amorphous MoO3 with 4.1 OH per nm² (a model of molybdenum's native oxide), reaction C4H10O3P* + H2O → BuPO3H2 + OH* at a full inhibitor layer of butylphosphonic acid (bound by BuPO3H2 + OH* → PC4H10O3* + H2O; 3.4 per nm²), 1.46 nm² cell by ωB97M-V//r2SCAN+rVV10 (remark: r2SCAN+rVV10 missed its lab check on layers' densities and losses; from a constrained structure, not a true saddle; one patch of a glass that a learned potential made) => activation energy from the adsorbed state 1.40 eV, ETS − E(separated reactants) 0.95 eV
clean (100) surface of TiN, reaction C4H10N* + H2 → BuNH2 + H* at a full inhibitor layer of butylamine (bound by BuNH2 → C4H10N* + ½ H2; 5.6 per nm²), slab cell with a surface area of 1.78 nm² by RPBE//r2SCAN+rVV10 (remark: r2SCAN+rVV10 missed its lab check on layers' densities and losses) => activation energy from the adsorbed state 0.30 eV, ETS − E(separated reactants) 0.53 eV, energy of the adsorbed products relative to the separated reactants -0.05 eV, reaction energy including product desorption, relative to the separated reactants -0.35 eV, reaction energy from the separated reactants to the separated products, with the surface annealed -0.48 eV, desorption energy E_des of the gas-phase product -0.30 eV